Calculated properties

Calculations on the (211) surface of antiperovskite Sr3SnO [Pm-3m] with r2SCAN+rVV10 yield a workfunction of 2.2 eV.
Calculations on the (011) surface of CsCuHfSe3 [Cmcm] (slab: large) with the study of adsorption in HSE06+D4 (starting from r2SCAN+rVV10's structures) yield a HSE06-D4 adsorption energy of CO of -0.85 eV.
Calculations on the (001) facet of RbRh2Sb2 [No. 139] with r2SCAN+rVV10 yield a surface formation energy of 0.4 J m-2.
Calculations on Sb8O11 [Cm] with r2SCAN+rVV10 yield a D_calc of 5.59 g/cm³, a formation energy with respect to competing phases of 35 meV per atom and an E_coh per atom of 4.16 eV/atom.
Experimentally, CaO (Fm-3m) has a band gap of 7.0 eV. Calculations on burnt lime [No. 194] with HSE06 yield a theoretical Eg of 5.6 eV.
Calculations on the (310) facet of PtRuP8F24 [No. 35] with r2SCAN+rVV10 yield a surface formation energy of 0.1 J m-2.
With band alignment (HSE06, as a correction to r2SCAN+rVV10), we obtain for the (101) facet of LiCuAl2Se4 [No. 82] (against: water) (remark: from the mean of two faces 0.5 eV apart; about 0.3 eV less on a face of like energy) a lesser of the H₂ and O₂ evolution margins in neutral water at the lowest-energy facet with the HSE06 hybrid functional of 0.87 eV.
Calculations on Ta2Ga2C [No. 194] with r2SCAN+rVV10 yield a K0 of 173 GPa.
With r2SCAN, we obtain for AuSi7(P2O7)8 [No. 2] (remark: the magnetic order is undecided) a net magnetic moment μ of 0.0 μB/atom.
With r2SCAN+D4, we obtain for the (10-10) surface of Lu2TaS6 [P-31m] a workfunction of 6.3 eV.
With r2SCAN, we obtain for Au6Ga2Al [No. 189] (spin-unpolarized) a mean atomic volume of 17 Å^3/atom.
Calculations on Ti7F27 [No. 1] with r2SCAN+U+rVV10 yield a heat of formation of -3.6 eV/atom.
Calculations on ScZr2TlC2S2 [No. 166] with r2SCAN yield a D_calc of 6.22 g/cm³, a formation energy with respect to competing phases of 239 meV per atom, an E_coh per atom of 5.92 eV/atom and a total density of states (TDOS) at EF of 0.12 per eV per atom.
With r2SCAN, we obtain for ScV2O4 [No. 160] a heat of formation of -2.9 eV/atom.
Calculations on Ta43Se7S10 [C2/m] with r2SCAN+rVV10 yield a heat of formation of -0.5 eV/atom.
Calculations on cerium monotelluride [No. 225] with r2SCAN yield a D_calc of 6.64 g/cm³ and an E_coh per atom of 4.84 eV/atom.
Calculations on the (001) facet of Mn2Sc3AlO8 [No. 11] with r2SCAN+U yield a surface formation energy of 0.6 J m-2.
Calculations on Fe3CoAl4 [P4/mmm] with r2SCAN yield a current spin polarisation (positive for majority spin) of 0.00 %, a minimum plasma energy ħω_p over all directions of 2.65 eV, a ħω_p (largest principal component) of 2.79 eV, a ρ0λ of 27.4 10⁻¹⁶ Ω m², a product of bulk resistivity and mean free path along the most favourable axis of 24.2 10⁻¹⁶ Ω m² and a ρλ along the worst axis of 37.1 10⁻¹⁶ Ω m².
With r2SCAN, we obtain for the (001) surface of Ag2HgSnS4 [I-42m] a surface formation energy of 0.3 J m-2.
With r2SCAN, we obtain for Tl2Ir2O7 [Fd-3m] a site magnetic moment (max.) of 0.45 μB, a spontaneous magnetization of 0.17 T, a spin polarization ratio at the Fermi energy (absolute value) of 97 % and a ferromagnetic stabilization energy relative to the lowest competing magnetic order of 7 meV per magnetic atom.
Calculations on the (0001) facet of K7La5H2O10 [No. 164] with r2SCAN yield a surface formation energy of 0.6 J m-2.
In the lab, PtSi (Pnma) shows a density of 12.4 g/cm³ (300 K). With r2SCAN, we obtain for PtSi [I4/mcm] a D_calc of 9.45 g/cm³, a formation energy with respect to competing phases of 88 meV per atom, an E_coh per atom of 5.78 eV/atom and a total density of states (TDOS) at EF of 0.15 per eV per atom.
Calculations on Hf2Rh2In [No. 127] with r2SCAN yield a K0 of 160 GPa.
Calculations on the (12-32) surface of rhombohedral BaTiO3 [R3m] with r2SCAN yield a surface formation energy of 1.1 J m-2.